First-principles data

SbSCl7 (space group Fmm2)
functional: r²SCAN+D4
volumetric mass density: 2.44 g/cm3
decomposition energy ΔE_d (compound minus competing phases): 79 meV per atom